Simulation summary

Formula	Space group	Case	Functional	Result
Ga3SSeTe	-	free-standing 2D crystal	r2SCAN	a-axis lattice constant 3.827 Å; unit-cell parameter b 19.74 Å; mean NN distance 2.431 Å; vertical distance between the top and bottom atoms 5.203 Å; minimum distance from Te to its nearest neighbors 2.627 Å; longest Te bond length in the first coordination shell 2.665 Å
hexagonal La2O2S	P-3m1	+2.4% biaxial strain in the (10-10) plane, other dimensions held	SevenNet-0 (machine-learned potential)	strain energy 13.92 meV atom⁻¹; half-trace of the in-plane stress tensor (compression negative) 4.451 GPa